Simulation summary

formula, symmetry, theory, per-atom electron population of the occupied Cd(4d) states, DOS-weighted average of E − E_VBM over occupied Cd 4d states [eV], per-atom electron population of the occupied Br(4p) states, DOS-weighted average of E − E_VBM over occupied Br 4p states [eV]
CdBeBr4, "P-42c, No. 112", r²SCAN+rVV10, 10, -7.11, 5.4, -1.47